Computed values

| Compound | Space group | Method | Electrons per atom (filled shells, In 5p) | Band centre from the Fermi level (filled shells, In 5p) [eV] |
|---|---|---|---|---|
| Y8RuIn2 | C2/m, monoclinic | DFT (r2SCAN) | 2.6 | -1.82 |